Computed values

Formula & Case & Functional & ¹³C isotropic hyperfine parameter a$_{iso}$ [MHz] & b(¹³C) (where A∥ = a + 2b) [MHz] & Spin density integrated over the atom's Voronoi cell [electrons] \\
\hline
4H-CSi & As-on-Si substitution paired with a vanadium-on-Si substitution, 4H polytype, charge +1, spin 1/2, on the hexagonal site of Si and the quasi-cubic site of Si, about Cs symmetry, nucleus: C with 3 Si at 1.86 to 1.89 Å and 1 V at 1.94 Å, 1.94 Å from the atom with the most spin, mean of 2 alike & PBEsol on HSE06 geometries & -13.2 & 0.69 & -0.010 \\
diamond (C) & substitutional Mg atom paired with the C self-interstitial, charge -1, spin 1/2, about Cs symmetry, nucleus: C with 3 C at 1.34 to 1.41 Å, part of the defect and with the most spin & DD-PBE0 on HSE06 geometries & 77.4 & 79.1 & 0.652 \\